Computed values

α-ZrSi by the RPA on formation and cohesion (on PBEsol's orbitals) -> RPA cohesive energy 6.11 eV/atom
trigonal SnLi₂N₂ (space group P3̄m1, #164) by the RPA on formation and cohesion (on PBEsol's orbitals) -> RPA cohesive energy 3.47 eV/atom